First-principles data

Y2ZrO4Te (P4/mmm, tetragonal) / r2SCAN / E_f -3.36 eV/atom
K2TlBi (Fm-3m, cubic) / r²SCAN+rVV10 / E_f -0.33 eV/atom
K2FeVBr6 (P21/c, monoclinic) / r²SCAN+U / E_f -1.38 eV/atom
ordered Rb1.5Li0.5S (P21/m, monoclinic) / r2SCAN / E_f -1.26 eV/atom